{"formula": "rhombohedral Ga₆NP₄As", "sg": "R3", "xc": "MACE-MPA-0+D3(BJ) (machine-learned potential)", "bulk modulus B [GPa]": 79}
{"formula": "tetragonal Sn₂ZnCdAs₄", "sg": "I4̄", "case": "at 4.5 GPa", "xc": "DFT-r2SCAN", "cell length a [angstrom]": 5.861, "lattice parameter c [angstrom]": 11.68, "mass per unit volume [g/cm3]": 5.916, "mean nearest-neighbour (NN) spacing [angstrom]": 2.477, "shortest Sn–X distance (X in the first shell) [angstrom]": 2.569, "maximum distance from Sn to its first-shell neighbors [angstrom]": 2.583}
{"formula": "MnCdTe2", "sg": "P-4m2", "xc": "B1WC", "magnetization M [μB/atom]": 1.25}
{"formula": "orthorhombic AgAlMo₅Ti", "sg": "Pmm2", "xc": "DFT-PBEsol", "wavenumber of the lowest-lying optical phonon at the Brillouin zone centre (negative if imaginary) [cm-1]": 114.3, "λ_ep": 0.776, "electronic mean free path ℓ at 300 K [nm]": 1.703}
{"formula": "orthorhombic Ga₅Ti₃", "sg": "Pmmm", "xc": "LDA+SOC", "calculated energy gap [eV]": 0.00}
{"formula": "tetragonal Sn₂Ru", "sg": "I4/mcm", "case": "biaxially strained by -1% in the (110) plane", "xc": "PET-OMAD-S (machine-learned potential)", "wavenumber of the lowest-lying optical phonon at the Brillouin zone centre (negative if imaginary) [cm-1]": 80.31}
{"formula": "wurtzite silicon carbide", "case": "sheared by +2.4% between the [112̄0] and [11̄00] axes", "xc": "Tersoff (force field)", "wavenumber of the lowest-lying optical phonon at the Brillouin zone centre (negative if imaginary) [cm-1]": 341.7}
{"formula": "monoclinic GaAlAsSb", "sg": "Cc", "xc": "DFT-PBEsol", "bulk modulus B [GPa]": 61}
{"formula": "tetragonal Ga₅RhLa", "sg": "P4/mmm", "xc": "PET-OMAD-S (machine-learned potential)", "volume per atom [A^3/atom]": 18.7}
{"formula": "cubic barium selenide", "sg": "Fm3̄m", "case": "at the lattice parameters of PbSe", "lab value": "unstrained BaSe (NaCl type, Fm-3m): band gap = 3.42 eV (single crystal, 2 K, indirect, X conduction band to Γ valence band)", "xc": "B3LYP", "calculated energy gap [eV]": 2.61}
{"formula": "CdHgZnSe3", "sg": "P3m1", "xc": "TASK", "harmonic average of the effective mass of holes over crystal directions [m0]": 0.245}
{"formula": "trigonal HfSn₂S₂Se₄", "sg": "P3m1", "xc": "r²SCAN+rVV10", "formation energy per atom [eV per atom]": -0.89}
{"formula": "Pt3Rh", "sg": "Pm-3m", "xc": "DFT-r2SCAN", "formation energy per atom [eV per atom]": -0.01}
{"formula": "hexagonal CdBaOSe", "sg": "P6₃mc", "case": "biaxially strained by -0.75% in the (0001) plane", "xc": "DFT-HSE06", "calculated energy gap [eV]": 2.66}
{"formula": "rhombohedral PbCdF₆", "sg": "R3̄", "xc": "DFT-r2SCAN", "ε(0)": 7.0}
{"formula": "tetragonal Y₈Si₅C", "sg": "I4̄", "xc": "DFT-r2SCAN", "DOS within ~0.4 eV of E_F [states/eV per atom]": 0.340}